Calculated properties

r²SCAN gives a (121)-oriented surface of Ti4Fe (space group #87) a work function Φ of 4.25 eV. phonons alone in r2SCAN, at 300 K gives Pd8In2As (space group P4/mmm) an electron MFP at 300 K (r²SCAN, incl. SOC correction if any) of 19.5 nm and an intrinsic (phonon-limited) resistivity ρ at 300 K of 12.01 μΩ cm.